Pt7Cu5 [Pmm2, orthorhombic] / MS-PBEl / formation energy per atom -0.13 eV atom⁻¹
ordered Zr0.8Ti0.2O [C2/m, monoclinic] / MACE-MPA-0 (machine-learned potential) / formation energy per atom -2.54 eV atom⁻¹
V5InB2 [Immm, orthorhombic] / r²SCAN / formation energy per atom -0.24 eV atom⁻¹
Ti3Zn2N [P4132, cubic] / PBEsol / formation energy per atom -0.83 eV atom⁻¹
CuGe3As4 [Pmn21, orthorhombic] / LDA / formation energy per atom 0.05 eV atom⁻¹
MgCu3O4 [Pm-3m, cubic] / MACE-MPA-0 (machine-learned potential) / formation energy per atom -1.14 eV atom⁻¹
W2AlInO8 [P-3m1] / LDA (remark: doubtful: it includes the strain energy of another functional's geometry) / formation energy per atom -2.01 eV atom⁻¹
ordered PtS0.75Se1.25 [Pm, monoclinic], 2D form, 1 layer thick / r²SCAN-L (remark: doubtful: it includes the strain energy of another functional's geometry) / formation energy per atom -0.38 eV atom⁻¹
Ag5Sn [C2/m, monoclinic] / r²SCAN / formation energy per atom 0.02 eV atom⁻¹
Cd6SSe5 [P31m] / PBEsol+D3(BJ) / formation energy per atom -0.50 eV atom⁻¹
Bi3Sb2Te2 [C2/m, monoclinic] / r²SCAN / formation energy per atom -0.04 eV atom⁻¹
ordered Pb4Se2.5S0.5 [C2/m, monoclinic] / PBEsol / formation energy per atom -0.35 eV atom⁻¹
ordered CuS0.5Te0.5 [P4mm, tetragonal] / PET-OMat-S (machine-learned potential) (remark: doubtful: it includes the strain energy of another functional's geometry) / formation energy per atom -0.09 eV atom⁻¹
PdSnS [Pca21, orthorhombic] / PBEsol / formation energy per atom -0.57 eV atom⁻¹
ordered ZrIn0.5Al0.5 [P4/mmm, tetragonal] / HSE06 (remark: doubtful: it includes the strain energy of another functional's geometry) / formation energy per atom -0.47 eV atom⁻¹
PbCd3Se3S [Cm, monoclinic] / PBEsol / formation energy per atom -0.50 eV atom⁻¹